formula, space group, theory, surface energy γ [J/m2]
BaVO3Cl(101) surface, "Pnma, #62", r²SCAN+rVV10, 0.62